First-principles data

crystal; case; functional; remark; result
Ti(HBr)(NH)Br on N/Ti-terminated TiN(100); -; optB88-vdW//rev-vdW-DF2; the same calculation in rev-vdW-DF2 missed its lab check; formation energy (against Ti(s), HBr(g), NH3(g) and H2(g)) -3.28 eV
h-BN-like GaN with 33.3% Y substitution on the cation sublattice, layers constrained to be planar; in-plane lattice fixed to that of wurtzite (0001) at +1% biaxial strain, one Ga32Y16N48 special quasirandom structure; r²SCAN; the same calculation in HSE06 missed its lab check; calculated band gap (counting any defect levels) 1.80 eV